Compound	Space group	Case	Theory	Remark	Result
monoclinic YS$_2$	#12	-	TASK	-	hole mass (harmonic mean over directions) 1.107 m_e
rhombohedral MnNiF$_6$	#148	-	hybrid DFT (HSE06)	doubtful	hole mass (harmonic mean over directions) 8.100 m_e
PdPtSe2O6	P-1	-3% uniaxial strain along [001]	rev-vdW-DF2	-	hole mass (harmonic mean over directions) 1.795 m_e; energy relative to the unstrained cell 1.042 meV/atom; uniaxial stress, positive in tension -0.713 GPa
tetragonal Tl$_2$TeO$_4$	#139	-	DFT-PBEsol	-	hole mass (harmonic mean over directions) 0.843 m_e; shear modulus (Hill average) 19.37 GPa; Young's modulus (Hill average) 52.25 GPa; elastic constant C11 180.8 GPa; elastic constant C12 18.91 GPa
monoclinic ordered Cd$_{0.5}$Hg$_{0.5}$Se$_{0.75}$S$_{0.25}$	#6	-	DFT (r2SCAN)	doubtful: the gap is so narrow that the bands may be inverted	hole mass (harmonic mean over directions) 0.075 m_e
NaScBi2O6	R3	-	TM	doubtful: the cell isn't fully relaxed	hole mass (harmonic mean over directions) 1.839 m_e
monoclinic ordered Ag$_2$CdSi$_{0.5}$Ge$_{0.5}$Se$_2$Te$_2$	#5	-	DFT-PBEsol	doubtful: the gap is so narrow that the bands may be inverted	hole mass (harmonic mean over directions) 0.135 m_e
monoclinic BaZrPbO$_5$	#15	(100) in-plane biaxial strain of +1%, no out-of-plane cell relaxation	DFT (r2SCAN)	doubtful	hole mass (harmonic mean over directions) 1.183 m_e